| Compound | Space group | Theory | λ_e-ph |
|---|---|---|---|
| Zr8C4N | R-3m | linear response in r²SCAN | 0.23 |